Simulation summary

Ba8 Hf1 O24 Ti7 (space group I4mm) by r2SCAN => cell volume per atom 13 A^3/atom
Cu2 Na2 S1 Se1 (space group P-6m2) by r2SCAN+rVV10 => cell volume per atom 18 A^3/atom
F3 O3 Sb2 (space group R32) by r2SCAN+rVV10 => cell volume per atom 14 A^3/atom
Ba1 S8 Sn7 (space group Cm) by r2SCAN+rVV10 => cell volume per atom 26 A^3/atom
Lu2 Mo1 O6 (space group P2/c) by r2SCAN => cell volume per atom 12 A^3/atom
As1 Ga1 Si1 (space group P212121) by r2SCANh => cell volume per atom 20 A^3/atom
Mo3 S6 Se2 W1 (space group P3m1) by HSE06+D3 => cell volume per atom 17 A^3/atom
MgZr2H6 (space group P-3m1) by PBEsol => cell volume per atom 9 A^3/atom
Al1 B2 W2 (space group P4/mbm) by r2SCAN+rVV10 => cell volume per atom 11 A^3/atom
Cd3 Dy1 Mg4 (space group R-3m) by r2SCAN => cell volume per atom 23 A^3/atom
Ta1 W3 (space group Fm-3m) by r2SCAN => cell volume per atom 16 A^3/atom
Be2 C2 Nb1 (space group P-3m1) by r2SCAN => cell volume per atom 9 A^3/atom
K3BaMg8Ga3F24 (space group Pm-3m) by r2SCAN => cell volume per atom 13 A^3/atom
Mg49Ge17Bi6Sb4 (space group F-43m) by r2SCAN => cell volume per atom 24 A^3/atom
La6 O12 Te1 (space group R-3) by r2SCAN => cell volume per atom 16 A^3/atom
La1 Si3 Zn1 (space group I4mm) by PBEsol => cell volume per atom 18 A^3/atom